1. Cd3Zn3S2Te4 (P3m1): CAM-B3LYP bulk modulus B_0 50 GPa